formula & system & theory & result \\
\hline
hydroxylated α-Al2O3(0001) (15.3 bridging OH nm⁻²) & reaction O-H* + Al2Me6 → O-Al2Me5* + CH4 (first ligand exchange), slab area 1.37 nm² per cell & HSE06-D3(BJ)//r²SCAN+rVV10 & calculated gap of the thin slab with its surface states (before the step) 5.60 eV; highest occupied level of the slab (before the step, relative to vacuum) -6.36 eV; lowest unoccupied level of the slab (before the step, relative to vacuum) -0.76 eV; calculated gap of the thin slab with its surface states (after the step, with any gaseous product gone) 5.59 eV; highest occupied level of the slab (after the step, with any gaseous product gone, relative to vacuum) -6.87 eV; lowest unoccupied level of the slab (after the step, with any gaseous product gone, relative to vacuum) -1.28 eV \\
α-cristobalite SiO2(101) with 4.9 F per nm² & etch step (*O)2SiF2 + CF3(g) → (*O)SiF2• + *OCF3 (CF3• breaking the Si-O back bond, from the O side; once the site has reacted with 1 HF), 1.63 nm² cell & HSE06-D3(BJ)//r²SCAN+rVV10 & calculated gap of the thin slab with its surface states (before the step) 8.18 eV; highest occupied level of the slab (before the step, relative to vacuum) -10.20 eV; lowest unoccupied level of the slab (before the step, relative to vacuum) -2.02 eV \\
β-Si3N4(0001) with 6.0 NH2 and 6.0 NH per nm² & etch step (*N)2(*NH)Si(OCH3) + H2O(g) → (*N)2(*NH)Si(OH) + CH3OH(g) (H2O replacing OCH3), 1.50 nm² cell & HSE06-D3(BJ)//r²SCAN+rVV10 & calculated gap of the thin slab with its surface states (before the step) 4.23 eV; highest occupied level of the slab (before the step, relative to vacuum) -4.88 eV; lowest unoccupied level of the slab (before the step, relative to vacuum) -0.65 eV; calculated gap of the thin slab with its surface states (at the transition state) 4.22 eV; calculated gap of the thin slab with its surface states (after the step, with any gaseous product gone) 4.35 eV; highest occupied level of the slab (after the step, with any gaseous product gone, relative to vacuum) -5.10 eV \\